Calculated properties

formula  system  method  remark  result
transition state of the gas-phase ligand exchange Ir(MeCp)(cod) + AlH3 → IrH(cod) + AlH2(MeCp)  singlet path, step 1 of 2; cod: 1,5-cyclooctadiene  ωB97X-D3(BJ)  -  r(Al–C) for the bond made in the reaction 2.28 angstrom; aluminum-carbon bond order from Mayer analysis for the bond that the reaction forms 0.43
CH3CHC* → CH2CHC* + H* on the Si-terminated C54-TiSi2(111) surface  -  optB88-vdW//rev-vdW-DF2  not checked against measurements  surface reaction energy ΔE, each adsorbate in its own cell 0.33 eV
indium-doped Hf0.5Zr0.5O2 in the polar Pca2_1 phase, In on 12.5% of cation sites with compensating V_O on 3.12% of O sites  stress-free, one Hf14Zr14In4O62 SQS, homogeneous ferroelectric reversal along the tetragonal-mediated path  r2SCAN meta-GGA  the same calculation in r2SCAN+rVV10 missed its lab check; the tetragonal structure is distorted; real films switch at far lower fields  intrinsic Ec from the steepest slope of the path (forward) 7.0 MV/cm; backward intrinsic coercive field (maximum-slope estimate from the switching path) 6.1 MV/cm
the aqueous conversion of [Cu(C2H3O3)(H2O)4]⁺ (octahedral, doublet, ligand bound by 1 alcohol OH and 1 carboxyl O, protonated at coordinated alcohol O) to [Cu(C2H3O3)(H2O)3]⁺ (square pyramidal, doublet, ligand bound by 1 alcohol OH and 1 carboxyl O, protonated at coordinated alcohol O)  balanced by liquid water; ligand, in any protonation state: glycolate  r2SCAN-D4/SMD//B3LYP-D4 with no outer waters  not checked against measurements  standard Gibbs free energy change at 25 °C 0.0 kJ/mol
a-SiO2 (4.1 OH/nm²)  SiCl4 adsorbed, A = 1.45 nm², P = 10 Pa  transition-state theory on HSE06-D3(BJ)//r2SCAN+rVV10  not checked against measurements; one patch of a glass that a learned potential made; the reference surface relaxed to a lower form; the slab has a lower form  base-10 logarithm of the equilibrium fractional coverage of the intact adsorbate at 250 °C, without reactions -5.3
amorphous Al2O3 with 7.2 OH per nm²  reaction O-H* + Ru(EtCp)(NC4H4) → O-Ru(NC4H4)* + EtCpH (Ru(EtCp)(NC4H4) = (ethylcyclopentadienyl)(pyrrolyl)ruthenium), 1.11 nm² cell, gas at 10 Pa  transition-state theory on ωB97M-V//r2SCAN+rVV10  r2SCAN+rVV10 missed its lab check on sticking probabilities; a lower path may exist; one patch of a glass that a learned potential made; the slab has a lower form; with estimated vibrations  log10 of the first-order rate constant for reaction of the adsorbed species, in s⁻¹, at 250 °C -13.5
solid Ga(C6H14PSe2)3 (C6H14PSe2 has SMILES CC(C)P(=[Se])([Se-])C(C)C)  molecular crystal, space group P21/c, 4 formula units per primitive cell  rev-vdW-DF2  this method missed its lab check on differences between like compounds; the molecule's bonding changes as it leaves the crystal; this functional's sublimation energies depend on the pseudopotentials  electronic energy change on sublimation (no vibrational terms) 207.9 kJ/mol; ΔH_subl at 298 K (est., static energy less 2RT) 202.9 kJ/mol; E_coh (relative to isolated molecules at the in-crystal geometry) 222.5 kJ/mol; energy change on relaxing an isolated molecule from its crystal geometry -14.6 kJ/mol
Si vacancy with added 2 H near the interface of SiO2 on Si(001) (model 3)  depth in Si = 3.4 Å, relative to interface 1  r2SCAN meta-GGA  one site in one model; includes a wider rearrangement of the stack; not checked against measurements  EB (positive = exothermic binding) from 2 atomic H, same charge -1 on both sides of the reaction 5.90 eV; EB (positive = exothermic binding) from 2 atomic H, same charge -2 on both sides of the reaction 5.90 eV; binding energy (positive if bound) relative to 2 free H atoms (Fermi level at the CBM of Si) 5.90 eV